First-principles data

compound; space group; case; functional; remark; result
Si-O bond-breaking reaction between H2O and Si(OCH2CH3)3-OCH2CH3 in liquid water; -; extra explicit H2O: 3, medium: pure water, mechanism: associative; ωB97M-V/SMD//B3LYP-D4; "this method missed its lab check; the change with temperature is unreliable"; "maximum Gibbs energy rise from the reactants or any minimum to a later transition state at 80 °C 112.5 kJ mol⁻¹; log10 of the Eyring rate constant per bond (s⁻¹) in pure water at 80 °C -3.8; maximum Gibbs energy rise from the reactants or any minimum to a later transition state at 160 °C 128.9 kJ mol⁻¹; log10 of the Eyring rate constant per bond (s⁻¹) in pure water at 160 °C -2.6"
CH3C(C)CH on Al/Ni-terminated NiAl(110); -; -; RPBE//rev-vdW-DF2; the same calculation in rev-vdW-DF2 missed its lab check; formation energy relative to CH4(g) and H2(g) 6.13 eV
bare (0001)-oriented ruthenium surface; -; "surface Ru atom (bonded to 9 Ru, and to O of the adsorbate; 0.1 Å above the adsorbate-free surface's top heavy atom; one of 3 alike) beside the adsorbed product of the step RuO4 → RuO3* + O*, adsorbed at a surface density of 0.99 × 10¹⁴ per cm²"; r2SCAN ΔSCF on r2SCAN+rVV10 geometries; "its lab check passed, but had no case like this; the product may have lower forms"; "Ru 3d5/2 BE (vs. E_F, one-point calibration to experiment) 280.05 eV; E_B(Ru 3d5/2) − E_B(substrate Ru 3d5/2) 0.05 eV; Ru 3d5/2 initial-state shift vs. the substrate line 0.13 eV; final-state (screening) contribution to the Ru 3d5/2 binding energy shift from the substrate line -0.08 eV"
alpha-quartz SiO2; P3221; C on Si's site next to N on O's site, charge -1; r2SCAN; -; "avg. Bader charge (2 Si sites, 3.2 Å from defect center) 3.23 e; Bader effective charge of an individual O atom at a distance of 3.3 Å from the defect center -1.62 e; Bader effective charge of an individual O atom at a distance of 3.4 Å from the defect center -1.62 e; Bader effective charge of an individual O atom at a distance of 3.5 Å from the defect center -1.62 e; Bader effective charge of an individual O atom at a distance of 3.6 Å from the defect center -1.62 e; Bader effective charge of an individual O atom at a distance of 3.8 Å from the defect center -1.62 e"
aqueous reaction H2O + H14OSi9 (SMILES O[Si]12[SiH2][SiH]3[SiH2][SiH]([SiH2][SiH]1[SiH2]3)[SiH2]2) → H16O2Si9 (SMILES O[Si]1(O)[SiH2][SiH]2[SiH2][SiH]([SiH3])[SiH2][SiH]1[SiH2]2); -; 1 M undissociated species in pure water, implicit solvent only; DLPNO-CCSD(T)/CBS//B3LYP-D4 plus ωB97M-V/SMD solvation; checked against only a few measurements; ΔG_rxn at 25 °C -65.6 kJ mol⁻¹
gaseous IrO2; -; partial pressure 10 Pa in 100 Pa of N2; unimolecular rate theory on r2SCAN-D4//PBE0-D3(BJ); "the same calculation in ωB97M-V missed its lab check on main-group rates; the program warned about an electronic state"; "base-10 logarithm of the total one-step unimolecular dissociation rate in s⁻¹ at 100 °C -57.6; base-10 logarithm of the total one-step unimolecular dissociation rate in s⁻¹ at 200 °C -43.4; base-10 logarithm of the total one-step unimolecular dissociation rate in s⁻¹ at 300 °C -34.2; base-10 logarithm of the total one-step unimolecular dissociation rate in s⁻¹ at 400 °C -27.8"
gas-phase dissociation WO2Me2⁺ → WO2Me⁺ + CH3; -; -; ωB97M-V//ωB97X-D3(BJ); not checked against measurements; E_diss at 0 K 1.67 eV
Cu (111), bare; -; "reaction Hf(NEtMe)4 → Hf(NEtMe)3* + NEtMe* (Hf(NEtMe)4 = tetrakis(ethylmethylamido)hafnium) at a full inhibitor layer of butylphosphonic acid (bound by BuPO3H2 → PC4H10O3* + ½ H2; 5.4 per nm²), 1.48 nm² periodic slab, gas held at 10 Pa"; transition-state theory on r2SCAN+rVV10; "not checked against measurements; a surface atom is drawn up, over an unknown barrier; from a constrained structure, not a true saddle; its electronic state is in doubt; the final products' energy is unknown; with estimated vibrations"; "log10 of the site-normalized net reaction rate in s⁻¹ at 150 °C, with competing channels neglected -46.8; log10 of the site-normalized net reaction rate in s⁻¹ at 250 °C, with competing channels neglected -39.0; log10 of the site-normalized net reaction rate in s⁻¹ at 350 °C, with competing channels neglected -33.6"
γ-TiAl(110) (Al termination) with a NH adlayer; -; supercell area of 1.37 nm²; rev-vdW-DF2; -; "work function Φ at 0.7 nm⁻² 4.12 eV; average net Bader charge on each adsorbate at 0.7 nm^-2 -1.52 e; work function Φ at 2.2 nm⁻² 3.85 eV; average net Bader charge on each adsorbate at 2.2 nm^-2 -1.54 e; work function Φ at 4.4 nm⁻² 3.44 eV; work function Φ at 6.6 nm⁻² 3.16 eV"
reactant-side complex (gas-phase ligand exchange, CuCl + Si2H6 → CuH + SiH3SiH2Cl); -; spin-zero state; PW6B95-D3(BJ)//ωB97X-D3(BJ); not checked against measurements; ΔH_298 with respect to the isolated reactants -106.4 kJ mol⁻¹
freestanding (100) film of cubic-phase CeO2 (fluorite, space group Fm-3m) with a thickness of 6 cation layers; -; 4 H2O adsorbed on each surface per 29 Å² cell; one-shot HSE06 on r2SCAN+rVV10 orbitals and geometries; "not checked against measurements; some molecules are loosely bound and turn easily; sensitive to the arrangement of H; one-shot gaps come out too wide in this compound; the k-mesh can miss a band edge"; "E_vac − E_CBM averaged over both faces 3.37 eV; theoretical band gap (counting any surface states) 4.53 eV"
a-Si3N4 with 4.3 NH2/nm² and 4.3 NH/nm²; -; "reaction [C3H6Cl2Si]H* + RuO4 → [C3H6Cl2Si]ORuO2(OH)* at a full inhibitor layer of trichloro(propyl)silane (bound by Si(nPr)Cl3 + H* → SiC3H7Cl2* + HCl; 2.6 per nm²), less one molecule per cell,, surface cell area 1.16 nm²"; rev-vdW-DF2//r2SCAN+rVV10; "not checked against measurements; its edge-sharing tetrahedra may be unusually reactive; one patch of a glass that a learned potential made; the slab has a lower form"; reaction energy from the separated reactants to the adsorbed products -0.75 eV
alpha-Ga2O3; R-3c; B on Ga's site; r2SCAN; this charge state isn't settled; "Bader charge on B for defect charge state q = +4 2.43 e; Bader charge on B for defect charge state q = +3 2.43 e; Bader charge on B for defect charge state q = 0 2.42 e"
amorphous HfO2 with 6.7×10¹⁴ OH/cm²; -; "reaction [C2H3O2]* + Ru(EtCp)2 → EtCp* + [C2H3O2]Ru(EtCp)* (Ru(EtCp)2 = bis(ethylcyclopentadienyl)ruthenium) at a full inhibitor layer of acetic acid (bound by AcOH + OH* → C2H3O2* + H2O; 6.7 per nm²), less one molecule per cell,, 1.19 nm² periodic slab, gas held at 10 Pa"; transition-state theory on HSE06-D3(BJ)//r2SCAN+rVV10; "not checked against measurements; from a constrained structure, not a true saddle; one patch of a glass that a learned potential made; with estimated vibrations"; log10 of the forward rate constant from the adsorbed state (s⁻¹) at 250 °C -34.3
coincidence interface of tetragonal MoSi2(110) with Si-terminated 3C-SiC(111); -; 4:9 surface unit cells, twist angle 0.1°, in-plane strain in SiC of -2% and -2.3%; RPBE; "not checked against measurements; an idealized interface"; work of separation between the interfacial MoSi2 layer and the rest of the MoSi2 3.56 J m-2
the transition state of the gas-phase ligand exchange SiH(CH3)3 + SiH2Cl2 → SiHCl(CH3)2 + SiH2ClCH3; -; singlet path; ωB97X-D3(BJ); -; "Si-C distance (breaking bond) 2.18 angstrom; Mayer bond order for the Si-C bond being cleaved 0.50; Si-Cl distance (breaking bond) 2.42 angstrom; Mayer bond order for the Si-Cl bond being cleaved 0.56; length of the developing silicon–chlorine bond 2.61 angstrom; Si–Cl Mayer bond order (forming bond) 0.40"